DFT results

Formula, Space group, Method, Result
TiPtCuZn, I-4m2, DFT (PBEsol), DOS within ~0.2 eV of EF 0.747 states/eV per atom; mean Fermi speed 3.144 10⁵ m/s; shear modulus (VRH average) 35.46 GPa; isotropic Young's modulus in the Voigt–Reuss–Hill (VRH) scheme 99.72 GPa; directionally averaged bare plasma frequency 3.944 eV; directionally averaged resistivity–mean free path product 10.77 10⁻¹⁶ Ω m²
Ti3Mo5, C2, HSEsol, DOS within ~0.2 eV of EF 0.641 states/eV per atom